Calculated properties

monoclinic hafnium oxide [P21/c, #14], Br incorporated on the O sublattice, charge +2, spin 1/2, on the O site with 3 Hf at a mean 2.08 Å, about C1 symmetry, nucleus: O with 3 Hf at 2.12 to 2.30 Å and 1 Br at 2.34 Å, with the most spin | HSE06 (remark: this charge is never the stable one) | ¹⁷O hyperfine coupling (Axx + Ayy + Azz)/3: -52.6 MHz | ¹⁷O anisotropic hfi parameter (A∥ − a)/2: -92.7 MHz | ¹⁷O NQCC: -9.11 MHz | ηQ: 0.18 | site spin magnetisation (Voronoi-cell integration): 0.570 electrons | l = 0 projected spin population in the atom's PAW sphere: 0.010 electrons
corundum (alumina), C-Ca pair (C_{O}–Ca_{Al}), charge 0, spin 1/2, about C1 symmetry, nucleus: O with 1 C at 1.51 Å and 3 Al at 1.86 to 2.20 Å, 1.51 Å from the atom with the most spin | PBEsol on HSE06 geometries (remark: this charge is never the stable one) | ¹⁷O hyperfine coupling (Axx + Ayy + Azz)/3: -2.43 MHz | ¹⁷O anisotropic hfi parameter (A∥ − a)/2: -10.5 MHz | ¹⁷O NQCC: -8.58 MHz | site spin magnetisation (Voronoi-cell integration): 0.056 electrons
ordered Hf0.5Zr0.5O2 [Pc, #7], Cr incorporated on the Hf sublattice, polar orthorhombic phase, Hf and Zr in alternate (001) planes, charge -2, spin 2, about C1 symmetry, nucleus: O with 1 Hf at 2.04 Å and 2 Zr at 2.04 to 2.14 Å, 2.66 Å from the atom with the most spin | DD-PBE0 on HSE06 geometries | ¹⁷O hyperfine coupling (Axx + Ayy + Azz)/3: -5.62 MHz | ¹⁷O anisotropic hfi parameter (A∥ − a)/2: -0.81 MHz | ¹⁷O NQCC: 0.83 MHz | site spin magnetisation (Voronoi-cell integration): 0.027 electrons
baddeleyite (zirconia), Nb incorporated on the Zr sublattice, charge 0, spin 1/2, about C1 symmetry, nucleus: O with 2 Zr at 2.07 to 2.08 Å and 1 Nb at 2.08 Å, 2.08 Å from the atom with the most spin | DD-PBE0 on HSE06 geometries | ¹⁷O hyperfine coupling (Axx + Ayy + Azz)/3: 2.27 MHz | ¹⁷O anisotropic hfi parameter (A∥ − a)/2: -2.03 MHz | site spin magnetisation (Voronoi-cell integration): 0.015 electrons
quartz (silica) [P3221, #154], Ir incorporated on the Si sublattice, charge -2, spin 1/2, about C1 symmetry, nucleus: O with 1 Si at 1.58 Å and 1 Ir at 2.05 Å, part of the defect, 2.05 Å from the atom with the most spin | DD-PBE0 on HSE06 geometries | ¹⁷O hyperfine coupling (Axx + Ayy + Azz)/3: 1.52 MHz | ¹⁷O anisotropic hfi parameter (A∥ − a)/2: 0.30 MHz | site spin magnetisation (Voronoi-cell integration): -0.004 electrons
beta-gallium oxide, Fe-Li pair (Fe_{Ga}–Li_{Ga}), charge +1, spin 3, on the Ga site with 4 O at a mean 1.84 Å and the Ga site with 6 O at a mean 2.00 Å, about C1 symmetry, nucleus: O with 2 Ga at 1.90 to 2.02 Å and 1 Li at 1.95 Å, 4.61 Å from the atom with the most spin | r2SCAN on HSE06 geometries (remark: in a test radical the isotropic part was over 25% off the all-electron value) | ¹⁷O hyperfine coupling (Axx + Ayy + Azz)/3: -17.0 MHz | ¹⁷O anisotropic hfi parameter (A∥ − a)/2: -19.4 MHz
MgO [Fm-3m], B on Mg's site next to Ti on Mg's site, charge +2, spin 1/2, about C1 symmetry, nucleus: O with 5 Mg at 2.09 to 2.16 Å and 1 Ti at 2.10 Å, 2.1 Å from the atom with the most spin | PBEsol on HSE06 geometries | ¹⁷O hyperfine coupling (Axx + Ayy + Azz)/3: 1.83 MHz | ¹⁷O anisotropic hfi parameter (A∥ − a)/2: -3.98 MHz | ¹⁷O NQCC: 0.56 MHz | site spin magnetisation (Voronoi-cell integration): 0.031 electrons